MnO2 (Pnnm); r2SCAN+U; ρ_calc 4.70 g/cc; decomposition energy (negative if stable) 22 meV atom⁻¹ [experimental value: MnO2 (pyrolusite, P42/mnm): density = 5.08 g/cm³]
PdIF (Pc, No. 7); rev-vdW-DF2; ρ_calc 6.71 g/cc; decomposition energy (negative if stable) 37 meV atom⁻¹
YbMnS2 (R-3m, No. 166); DFT-r2SCAN; ρ_calc 6.21 g/cc; decomposition energy (negative if stable) 58 meV atom⁻¹; cohesion energy 4.52 eV atom⁻¹; Fermi-level density of states 0.51 per eV per atom
Gd(NH2)3 (P6322, No. 182); r2SCAN+rVV10; ρ_calc 3.67 g/cc; decomposition energy (negative if stable) 6 meV atom⁻¹; cohesion energy 3.93 eV atom⁻¹
KFeO2 (P212121, No. 19); r2SCAN+U; ρ_calc 3.30 g/cc
CaCuO2 (Cmcm, No. 63); DFT-r2SCAN; ρ_calc 4.52 g/cc; decomposition energy (negative if stable) 18 meV atom⁻¹; cohesion energy 4.91 eV atom⁻¹
Mn3CrWN5 (P21, No. 4); r2SCAN+rVV10; ρ_calc 6.42 g/cc; decomposition energy (negative if stable) 143 meV atom⁻¹; cohesion energy 5.24 eV atom⁻¹; Fermi-level density of states 0.22 per eV per atom
KBCl4 (Cmc21); DFT-PBE; ρ_calc 1.70 g/cc; decomposition energy (negative if stable) 4 meV atom⁻¹; cohesion energy 3.51 eV atom⁻¹